We ran rev-vdW-DF2 on *MoI₂ + *H → *MoI + *HI on MoSi₂(101̄1) (hexagonal, Si-terminated) (remark: the saddle is only one stage's, and another may be higher; DFT didn't follow the whole path) and found that its breaking Mo-I bond distance at the TS is 3.59 Å, its I-H separation at the saddle point for the nascent bond is 1.69 Å, its rigid-slab imaginary frequency at the first-order saddle point, given as a positive number is 20 cm-1, its net adsorbate charge at the transition state from Bader analysis is -0.16 e and its zero-point vibrational energy correction to the forward reaction barrier is -0.04 eV.